Calculated properties

When KBi(CO3)2 (space group P21, No. 4) is calculated with HSE06 with spin-orbit coupling, the excess of the least direct gap over the band gap with spin-orbit coupling in HSE06 is 0.06 eV.
When Ba8Bi3C6H6Te3I4F15 (space group P3, No. 143) is calculated with HSE06 with spin-orbit coupling, the excess of the least direct gap over the band gap with spin-orbit coupling in HSE06 is 0.02 eV.